MgV4S8 (#216) / r2SCAN meta-GGA / Mg-projected mean phonon frequency 287 cm-1 / V-projected mean phonon frequency 227 cm-1 / S-projected mean phonon frequency 260 cm-1